Computed values

When a surface Hf atom (bonded to 3 O and 4 F, and to O of the adsorbate; 2.1 Å below the adsorbate-free surface's top heavy atom) beside intact adsorbed acetone on fluorinated (-111) facet of m-HfO2 (θ_F = 18.3 nm⁻²) (adsorption density 0.76 nm⁻²) is calculated with r²SCAN ΔSCF on r²SCAN+rVV10 geometries (remark: its lab check passed, but had no case like this; the surface is metastable, as it has a lower form; a bond of the surface opens; less sure for a transition metal in a compound), the Hf 4f7/2 binding energy shift relative to the substrate peak is 0.98 eV, the initial-state contribution to the substrate-referenced hafnium 4f7/2 binding-energy shift is 0.76 eV and the final-state (screening) contribution to the Hf 4f7/2 binding energy shift from the substrate line is 0.22 eV.